glassy InGaZnO4, In atom (bonded to 5 O; 3.79 Å from the defect) at an O vacancy holding two H (charge 0; as one H on metal and a hydroxyl; the missing O was bonded to 3 In; nearest metals In at 2.0 Å, In at 2.1 Å, In at 2.3 Å, Zn at 3.0 Å and Zn at 3.2 Å)
functional: r2SCAN meta-GGA
remark: such values missed their lab check, which had only other elements; a learned potential made the glass; it may ionize in a larger cell; includes a lasting rearrangement of the glass
quadrupole coupling C_Q of ¹¹⁵In: 380 MHz
field-gradient asymmetry η: 0.50